Calculated properties

r²SCAN+rVV10 predicts that Sc₂NiAl (Fm3̄m) (no spin) has an E_f of -0.40 eV atom⁻¹.

PBEsol predicts that the (001) surface of Ir₄BeB₃ (I4/mcm) has a surface energy σ of 1.57 J m⁻².

r2SCAN gives the (011̄5) surface of LiScRh₄Ga₂ (R3̄m) a workfunction of 3.99 eV.

r2SCAN predicts that Rb₂Ba₂₂Si₈O₃₉ (P4/m) has an E_f of -3.08 eV atom⁻¹.

r2SCAN predicts that Hf₅Ru₈In₅ (Cmmm) has a G of 81 GPa and an E of 207 GPa.

r2SCAN predicts that the (103) surface of ThNi₂Si₂ (I4/mmm) (no spin) has a surface energy σ of 1.53 J m⁻².

HSE06 predicts that Cu₂MgO₄ (I4₁/a) has a calculated band-gap energy of 2.12 eV.

r2SCAN predicts that LiP3H2 (P6122) has a V/N of 17.6 A^3/atom.